Simulation summary

[r2SCAN+D3(BJ)] Hf2TiSe2Te4 (C2/m), free-standing 2D crystal, 1-layer: cleaving energy = 0.34 J m-2
[HSE06 hybrid DFT] Sc3In3Ga2N8 (P2/m), neutral Sc vacancy (site 2 of 2), 32-atom cell (remark: doubtful): computed largest energy gap near the Fermi level = 1.312 eV
[DFT-LDA] SnS (P21/m), neutral V_S defect, Sn-rich case, periodic cell with 32 atoms (remark: doubtful: it includes the strain energy of another functional's geometry): formation enthalpy = 1.17 eV
[HSE06 hybrid DFT] HfTi2Sb (010) (Cmcm), slab thickness = 10.0 Å: computed E_gap = 0.00 eV